Calculated properties

CdCa2Na (Fm-3m, #225) by r2SCAN meta-GGA => volume per atom 32 Å³/atom
CaK4Sb2 (R-3m, #166) by DFT (PBE) => E_f -0.4 eV/atom
CuTe2I (P21/c, #14) by r²SCAN+rVV10 => magnetic moment 0.0 μ_B/atom
Sc7NiI12 (R-3, #148) by r²SCAN+rVV10 => E_f -1.3 eV/atom
Be2AuNaAs2 (P-3m1, #164) by HSEsol => magnetic moment 0.0 μ_B/atom
MnCo2S6 (Pnnm, #58) by DFT (PBE) => shear modulus 92 GPa, elastic modulus (E) 225 GPa
YNaBr4 (P2/m, #10) by DFT (PBE) => mass density 2.50 g/cc, formation energy ΔE_cp relative to the most competing phases 20 meV per atom, E_coh 3.59 eV/atom
GaPtZr (Pnma, #62) by r2SCAN meta-GGA => shear modulus 59 GPa, elastic modulus (E) 159 GPa
ScHgRbF6 (Amm2, #38) by r²SCAN+rVV10 => mass density 4.42 g/cc, formation energy ΔE_cp relative to the most competing phases 77 meV per atom, E_coh 4.34 eV/atom
OsTa3 (Pm-3n, #223) by DFT (PBE) => volume per atom 17 Å³/atom
TlZn2BePd6 (P4/nmm, #129) by r2SCAN meta-GGA => magnetic moment 0.0 μ_B/atom
NaFe3O2N2 (Pc) by r2SCAN meta-GGA => magnetic moment 0.0 μ_B/atom
AlBe2CN (Pnma, #62) by r2SCAN meta-GGA => magnetic moment 0.0 μ_B/atom
Mo2Cl3F3 (Cmcm, #63) by r²SCAN+rVV10 => mass density 3.79 g/cc, formation energy ΔE_cp relative to the most competing phases 30 meV per atom, E_coh 4.24 eV/atom
VCsTeO6 (Ima2, #46) by r2SCAN meta-GGA => bulk elastic modulus 112 GPa
Ba2NiTeO6 (R-3m) by DFT (PBE) => largest local moment 1.46 Bohr magnetons, magnetization 0.00 T, energy by which FM order is favored over the best competing order -50 meV per magnetic atom
NaTl2VSe4 (I-4) by r²SCAN+rVV10 => magnetic moment 0.0 μ_B/atom
NaSiBO4 (I-4, #82) by r2SCAN meta-GGA => mass density 2.78 g/cc
Sn2RhTlS6 (C2/m, #12) by r²SCAN+rVV10 => E_f -0.6 eV/atom
TiNa4S4 (P-421c, #114) by r²SCAN+rVV10 => mass density 2.21 g/cc, formation energy ΔE_cp relative to the most competing phases -8 meV per atom, E_coh 3.86 eV/atom
CsLuBiF7 (Cmcm) by r2SCAN meta-GGA => mass density 5.91 g/cc, formation energy ΔE_cp relative to the most competing phases 14 meV per atom, E_coh 4.76 eV/atom
Ba2BN2H (Cmcm, #63) by r²SCANh => theoretical bandgap 2.8 eV
Cs2TlLaI6 (Fm-3m) by HSEsol => volume per atom 53 Å³/atom
Ge (P43212) by r2SCAN meta-GGA => shear modulus 55 GPa, elastic modulus (E) 127 GPa [measured: Ge (Fd-3m): shear modulus 54.8 GPa, Young's modulus 138 GPa]
Fe2LiCsO4 (P21, #4) by r2SCAN meta-GGA => magnetic moment 0.0 μ_B/atom
Be3Cs2S4 (Ibam, #72) by HSE06 hybrid DFT => volume per atom 22 Å³/atom
AgNa2Cl3 (I4/mmm, #139) by r²SCAN+rVV10 => volume per atom 21 Å³/atom
VCrAlLiO7 (C2, #5) by r2SCAN meta-GGA => theoretical bandgap 0.4 eV
Cu2Li2O3 (C2/m, #12) by r2SCAN meta-GGA => theoretical minimum direct band gap 1.56 eV
GdSi2 (P6/mmm) by r2SCAN meta-GGA => magnetic moment 0.0 μ_B/atom
RbLaRu2O7 (P4/mmm) by r2SCAN meta-GGA => mass density 5.67 g/cc, E_coh 5.23 eV/atom
tungsten disulfide (WS2) (Pma2, #28) by DFT (PBE) => mass density 5.99 g/cc, formation energy ΔE_cp relative to the most competing phases 157 meV per atom, E_coh 5.51 eV/atom [measured: WS2 (P63/mmc): cohesive energy 5.78 eV per atom; WS2 (hexagonal, P63/mmc): density 7.5 g/cm³ (298 K)]